DFT results

## Ti2Ag (Cmmm)
PBEsol results
longitudinal speed of sound in a polycrystal: 4.849 km/s
transverse speed of sound in a polycrystal: 2.050 km/s
elastic Debye temperature: 271.3 K

## hexagonal NiCrSb2 (P6_3/mmc)
LDA+SOC results
remark: not the ground state
net magnetic moment: 0.76 μB/atom